Computed values

According to r2SCAN, molybdenum disilicide in I4/mmm, No. 139 (C11b structure, uniaxial strain perpendicular to (100), in-plane lattice parameters fixed) has a lowest phonon frequency at 12% tensile strain (small-supercell wavevectors, translational modes excluded, negative if imaginary) of 3.07 THz and a lowest phonon frequency at 15% tensile strain (small-supercell wavevectors, translational modes excluded, negative if imaginary) of 1.89 THz. According to B3LYP-D4/C-PCM with 12 explicit outer waters, C$_{6}$H$_{6}$N$_{3}$⁺ dissolved in water (singlet, protonated at ring N ×2; ligand, in any protonation state: benzotriazole) has an average number of hydrogen bonds donated to outer-sphere water molecules of 2 and an average hydrogen-bond number ⟨N$_{HB}$⟩ (donor: outer waters, acceptor: solute) of 1. At the r2SCAN+rVV10 level, one Au atom on free-standing pristine hexagonal bilayer SiO2 (where it lands) (remark: this method missed its lab check) shows a distance from the sheet's mid-plane of 4.00 angstrom. At the ωB97X-D3(BJ) level, gaseous RhF4 (name: rhodium tetrafluoride) shows a distance between the central Rh atom and a coordinating F atom of 1.817 angstrom, a smallest ∠(F–Rh–F) of 90 degrees and a maximum F-Rh-F angle of 180 degrees. At the HSE06 (relaxed in HSE06) level, interstitial H in amorphous InGaZnO4 (mean over sites) (remark: a learned potential made the glass; not checked against measurements; only 19 of 64 sites gave a value; in r2SCAN it would probably ionise first at some sites; a larger cell would probably lower r2SCAN's barrier at most sites) shows a minimum one-step migration barrier of H from a metal cation to a lattice oxygen, giving OH, in the -1 charge state of 1.26 eV. According to r2SCAN+rVV10, an MFM capacitor at 0 V (ferroelectric: tetragonal P4mm BaTiO$_{3}$ (001), both electrodes: Pd (001)) (17 cation planes thick, ending in BaO, fcc Pd strained to fit the film, abrupt single-domain model, planes counted from the interface that the polarization points away from) (remark: not checked against measurements) has a LDOS at E$_{F}$ (cation plane 1) of 0.018 per eV per cation, a LDOS at E$_{F}$ (cation plane 2) of 0.018 per eV per cation, a LDOS at E$_{F}$ (cation plane 3) of 0.00049 per eV per cation, a LDOS at E$_{F}$ (cation plane 4) of 0.0012 per eV per cation, a LDOS at E$_{F}$ (cation plane 5) of 1.4e-05 per eV per cation and a LDOS at E$_{F}$ (cation plane 6) of 8.3e-05 per eV per cation. At the r2SCAN on r2SCAN+rVV10 geometries level, Sc in place of Ti at the 180° domain wall on (100) in tetragonal PbTiO3 (with a and b clamped to SrTiO3, charge -1, defect at (0.5, 0.5, 0.5) of the non-polar parent's cell, one defect per 65 Å² of wall, wall moving held flat) (remark: not checked against measurements) shows an energy barrier for moving the defect-free domain wall over the same wall area of 0.331 eV. At the optB88-vdW//r2SCAN+rVV10 level, the reaction Ru(tmm)(CO)3 → C7H5O3Ru* + H* (by C-H scission; Ru(tmm)(CO)3 = tricarbonyl(trimethylenemethane)ruthenium) at a full inhibitor layer of trimethoxy(propyl)silane (bound by Si(nPr)(OMe)3 → SiC5H13O2* + CH2O* + ½ H2; 2.0 per nm²) on clean tungsten (110) surface (cell footprint 1.48 nm²) (remark: not checked against measurements; the inhibitors move aside, over an unknown barrier) shows a reaction energy with the products still adsorbed, referenced to the separated reactants of 0.24 eV.